| formula | case | method | remark | ⁷¹Ga C_Q [MHz] |
|---|---|---|---|---|
| InGaZnO$_{4}$ in the amorphous state | Ga atom (bonded to 4 O at 1.84 to 1.86 Å), defect-free, quenched sample 3 | r2SCAN with semicore states | such values missed their lab check; a learned potential made the glass; the sign means little, as η is near 1 | 12.6 |